* PbSe (Cmcm), sheet, 3 layers: PBE0@PBE IP 5.14 eV
* Janus SnSSe, free-standing 2D crystal, 4 layers: PBE+D3 (remark: doubtful) IP 6.34 eV
* MgNiO2 (magnesium nickel oxide) (R-3m), (11-20) surface, 4.5 Å film: DFT (PBEsol) IP 4.01 eV
* GaS (gallium sulfide) (R-3m), free-standing 2D crystal, 1 layer: DFT-LDA IP 6.32 eV [expt.: GaS (P63/mmc): ionisation energy 6.5 eV]